Calculated properties

Calculations on rhombohedral ordered HfSi₁.₅Ge₀.₅C₂ in R3m (under an applied pressure of 6 GPa) with DFT (r2SCAN) yield a lowest q = 0 optical phonon frequency ν_opt (minus sign if imaginary) of 38.88 1/cm.
Calculations on orthorhombic Sr₆Cu₂AuBi₃ in Immm with DFT (PBEsol) yield a lowest q = 0 optical phonon frequency ν_opt (minus sign if imaginary) of 32.54 1/cm.
Calculations on tetragonal Ti₅Ru in P4/mmm with DFT (PBEsol) yield a lowest q = 0 optical phonon frequency ν_opt (minus sign if imaginary) of 108.1 1/cm, a ρ_ab (phonon-limited, 300 K) of 48.42 μΩ-cm, a c-axis resistivity due to electron-phonon scattering at 300 K of 117.7 μΩ-cm, a λ of 1.227 and an electronic mean free path ℓ at 300 K of 1.602 nm.
Calculations on monoclinic C₂Cl₄S₂ in P2₁/c (under an applied pressure of 3 GPa) with rVV10 yield a lowest q = 0 optical phonon frequency ν_opt (minus sign if imaginary) of 47.49 1/cm.
Calculations on hexagonal YCo₃B₂ in P6/mmm (under an applied pressure of 15 GPa) with DFT (PBEsol) yield a lowest q = 0 optical phonon frequency ν_opt (minus sign if imaginary) of 177.3 1/cm.
Calculations on hexagonal Ti₂AgCuGa₂ in P6̄m2 (under an applied pressure of 12 GPa) with hybrid DFT (HSE06) yield a lowest q = 0 optical phonon frequency ν_opt (minus sign if imaginary) of 82.51 1/cm.
With N12, we obtain for orthorhombic ordered Mg₀.₅Hg₀.₂₅Zn₀.₂₅Te in Pmm2 (cell parameters taken from Cd₂HgZnTe₄) a lowest q = 0 optical phonon frequency ν_opt (minus sign if imaginary) of 29.10 1/cm.
Calculations on rhombohedral ZnHfO₃ in R3c (cell parameters taken from ZnTiO₃) with DFT (r2SCAN) yield a lowest q = 0 optical phonon frequency ν_opt (minus sign if imaginary) of 128.1 1/cm, an average electronic part of the relative permittivity of 4.354, a long-wavelength refractive index n_∞ averaged over polarisation directions of 2.087 and an extraordinary minus ordinary refractive index of -0.042.
With GFN1-xTB (tight binding), we obtain for alpha-Ti in P63/mmc a lowest q = 0 optical phonon frequency ν_opt (minus sign if imaginary) of 151.9 1/cm.
Calculations on tetragonal LaTi₂NiPd in I4mm with MACE-MPA-0 (machine-learned potential) yield a lowest q = 0 optical phonon frequency ν_opt (minus sign if imaginary) of 83.38 1/cm.
Calculations on rhombohedral ordered LaIn₀.₅Ga₀.₅O₃ in R3̄ with hybrid DFT (HSE06) yield a lowest q = 0 optical phonon frequency ν_opt (minus sign if imaginary) of 41.99 1/cm.
Calculations on Cs2WO4 in I-42m with HSE12 yield a lowest q = 0 optical phonon frequency ν_opt (minus sign if imaginary) of 37.95 1/cm.